First-principles data

| formula | symmetry | case | functional | remark | A(¹³C) principal value (smallest in magnitude) [MHz] | intermediate-magnitude principal value of the ¹³C hyperfine tensor [MHz] | A(¹³C) principal value (largest in magnitude) [MHz] | core polarisation term of the ¹³C isotropic HFCC [MHz] |
|---|---|---|---|---|---|---|---|---|
| 4H-SiC | P6_3mc | point defect Co_Si, 4H polytype, charge 0, spin 1/2, on the hexagonal site of Si, about Cs symmetry, nucleus: C with 3 Si at 1.85 Å and 1 Co at 1.96 Å, 1.96 Å from the atom with the most spin | hybrid DFT (HSE06) | may be spin-contaminated | 22.7 | 22.9 | 55.2 | -5.72 |